First-principles data

* SrRh<sub>2</sub>Sb<sub>2</sub> (P4/nmm): DFT-PBEsol calculated density 8.26 g/cm³, electronic DOS g(E<sub>F</sub>) 0.743 per eV per atom
* Li4Mn3F12 (R-3): r²SCAN+U calculated density 3.51 g/cm³, ΔE vs. competing phases 54 meV atom⁻¹
* S<sub>2</sub>O<sub>7</sub>I<sub>6</sub>Cl<sub>4</sub> (P1): r²SCAN+D4 calculated density 3.42 g/cm³
* CrTaO<sub>4</sub> (P2/c): DFT-r2SCAN calculated density 7.71 g/cm³, cohesive energy per atom 6.64 eV/atom
* Na2HgPb (P63/mmc): DFT-r2SCAN calculated density 6.57 g/cm³, ΔE vs. competing phases 16 meV atom⁻¹, cohesive energy per atom 1.61 eV/atom, electronic DOS g(E<sub>F</sub>) 0.10 per eV per atom
* 2H-SnS<sub>2</sub>: DFT-r2SCAN calculated density 4.14 g/cm³, cohesive energy per atom 3.55 eV/atom; vs experiment: density = 4.5 g/cm³ (288 to 298 K), cohesive energy = 3.49 eV per atom (heats of formation)
* Ba<sub>3</sub>Rh<sub>4</sub>Ge<sub>4</sub> (I-43m): DFT-PBE calculated density 7.44 g/cm³, cohesive energy per atom 4.59 eV/atom, electronic DOS g(E<sub>F</sub>) 0.54 per eV per atom
* NaLaS<sub>2</sub> (R-3m): r²SCAN+rVV10 calculated density 3.67 g/cm³, cohesive energy per atom 4.97 eV/atom